First-principles data

Crystal & Space group & Theory & Energy of mixing from BSb and BP in the F-43m structure [meV/atom] \\
\hline
B4Sb3P & P-43m & DFT-PBE & 93.53 \\